Calculated properties

At the HSE06 on r²SCAN geometries level, an In atom (neighbours O at 2.09, 2.17, 2.17, 2.23 and 2.53 Å; H at 1.86 Å; nearest metal Zn at 3.01 Å; 1.86 Å from the defect) at an O vacancy holding one H (charge +1; as H on metal; the missing O was bonded to 2 In and 1 Zn; nearest metals In at 2.1 Å, In at 2.1 Å, Zn at 2.3 Å, Ga at 2.9 Å and Zn at 3.1 Å) in amorphous InGaZnO4 (a-InGaZnO4) (remark: such values missed their lab check, which had only other elements; a learned potential made the glass; the structure isn't a minimum in HSE06) shows a quadrupole coupling C_Q of ¹¹⁵In of 211 MHz and a field-gradient asymmetry η of 0.80.